Calculated properties

| Formula | Space group | Theory | Remark | Ag2InBSe4–Au2InBSe4 mixing energy (I-4 endmembers as reference) [meV per atom] |
|---|---|---|---|---|
| AgAuBInSe4 | I-4, no. 82 | DFT-PBEsol | doubtful: the cell and its end members may not have kept one structure | -0.777 |